When MgPt₂Zn₂Ga₂ (R-3m, rhombohedral) is calculated with r²SCAN, the ρ(300 K) is 8.6 uOhm cm.
When NbMo₃ (Fm-3m, cubic) is calculated with HSE06, the density of states N(E) averaged over approximately EF ± 0.2 eV is 0.418 states/eV per atom, the average Fermi velocity is 8.572 10⁵ m/s, the modulus of rigidity (Hill average) is 114.9 GPa, the isotropic Young's modulus in the Voigt–Reuss–Hill (VRH) scheme is 301.1 GPa, the C11 is 490.1 GPa and the C12 is 151.4 GPa.
When strontium diazenide (SrN₂) (C2/c, monoclinic) is calculated with r²SCAN, the average volume per atom is 15.3 Å³ per atom.
We ran r²SCAN+rVV10 on PbMgS₂ (C2/m, monoclinic) and found that its calculated energy gap is 1.06 eV.
We ran PBEsol on MgPd₂Cu (P4/mmm, tetragonal) and found that its ρ(300 K) is 4.2 uOhm cm.
We ran vdW-DF2 on Cs₂AuCl (R-3m, rhombohedral) and found that its K0 is 12 GPa.
We ran PBEsol on Hf₂VW (Fm-3m, cubic) (lattice fixed to that of Nb₂VW) and found that its net magnetization is 0.48 μ_B/atom.
We ran PBEsol on Ta2Pt (I4/mcm) and found that its lowest zone-centre optic mode frequency (negative when imaginary) is 75.05 cm-1, its phonon-limited basal-plane resistivity at 300 K is 43.67 uOhm cm, its ρc (phonon-limited, 300 K) is 33.07 uOhm cm, its electron-phonon coupling strength λ is 0.437 and its electron mean free path (EMFP) at 300 K is 4.010 nm.
We ran HSE06 on Cs₂Pb₂I₂Cl₃Br (Amm2, orthorhombic) (+5.4% shear deformation between [100] and [001]) (remark: without LO-TO splitting) and found that its highest-frequency Γ mode without LO–TO splitting is 214 cm-1.
We ran PBEsol on In₃N₂P (P3m1, trigonal) ([11-20] axis strained uniaxially by +2%) and found that its average volume per atom is 18.5 Å³ per atom.
We ran r²SCAN+rVV10 on Hf₂SSe₂Te (P3m1, trigonal) and found that its ΔHf is -1.47 eV atom⁻¹.
When In₂BNP₂ (Cm, monoclinic) ([001] axis strained uniaxially by -1.5%) is calculated with r²SCAN, the longest In bond length in the first coordination shell is 2.213 angstrom and the strain averaged over the two transverse directions is 0.522 %.
We ran SCAN+rVV10 on Be5STe4 (Imm2) and found that its ΔHf is -0.56 eV atom⁻¹.
When Kr (Pm-3n) (at 3 GPa) is calculated with HSE06+D3 (remark: without LO-TO splitting), the highest-frequency Γ mode without LO–TO splitting is 136 cm-1.
When Tl₂HgSiSe₄ (I-42m, tetragonal) is calculated with r²SCAN, the average volume per atom is 32.1 Å³ per atom.
We ran r²SCAN on PtFe₂ (Fm-3m, cubic) and found that its lowest zone-centre optic mode frequency (negative when imaginary) is 167.4 cm-1.